DFT results

## Y3Hg2Ga [P4/mmm, no. 123], cell parameters taken from Y3Au2Ga
HSE12s results
lowest zone-center optical phonon frequency (negative if imaginary): 58.74 cm-1

## Na2ThSb2 [P-3m1]
DFT (PBEsol) results
lowest zone-center optical phonon frequency (negative if imaginary): 93.35 cm-1

## ZrFeIrIn [F-43m, no. 216], cell parameters taken from TiFeIrIn
DFT (r2SCAN) results
lowest zone-center optical phonon frequency (negative if imaginary): 206.6 cm-1

## La2HfZrN2O4 [C2, no. 5]
DFT (r2SCAN) results
lowest zone-center optical phonon frequency (negative if imaginary): 88.58 cm-1
mean high-frequency relative permittivity: 5.907
static refractive index n(0) averaged over directions: 2.430